Simulation summary

ordered Sn₀.₁₂₅Ge₀.₂₅Si₀.₆₂₅ (space group #156)
functional: vdW-DF-cx
near-Fermi-level density of states (DOS, window half-width ≈ 0.2 eV): 0.143 states/eV per atom

AgNi₂Cr (space group #123)
functional: HSE
remark: without LO-TO splitting
maximum zone-center phonon frequency (no LO-TO splitting): 294 cm-1

As2S2Se (space group Pnnm)
functional: GGA-PBEsol
elastic Debye temperature θD: 310.3 K

Al₃PAs₂ (space group #156), uniaxially strained by +2% along [11̄00]
functional: r2SCAN-L
calculated bandgap: 1.57 eV